When SiCl4 adsorbed on α-cristobalite SiO2(101) with 4.9 F per nm² (coverage 0.61 per nm², intact) is calculated with RPA@PBEsol//r²SCAN+rVV10 (remark: not checked against measurements), the adsorption energy (negative if bound) is -0.26 eV.

When a Zn atom (neighbours O at 1.93, 1.95, 1.97 and 2.11 Å; nearest metal Ga at 2.87 Å; 2.52 Å from the defect) at interstitial H (charge +1; as a hydroxyl; nearest metals Zn at 2.5 Å, Zn at 2.5 Å, In at 2.6 Å, In at 2.8 Å and In at 3.1 Å) in InGaZnO4 (amorphous) is calculated with LAK ΔSCF on r²SCAN geometries (remark: not checked against measurements; a learned potential made the glass; includes a lasting rearrangement of the glass; without the cell's charged background, about 0.2 eV higher per unit of positive charge), the core-level Zn 2p binding-energy shift (relative to its element's mean in the defect-free film) is 0.05 eV.